Simulation summary

Formula, Symmetry, Case, Method, Result
C15 Ni2Pu, -, -, DFT (PBEsol), computed band gap 0.0 eV
ZrTi2Pt3Si3, P3m1, -, HSE06 hybrid DFT, volume 17 Å³/atom
Ba2LaTaO6, R-3, -0.75% uniaxial strain along [1-100], GW (G₀W₀@PBE), computed smallest direct gap 5.096 eV
GaCr2Ta, P4/mmm, -, r2SCAN meta-GGA, computed band gap 0.0 eV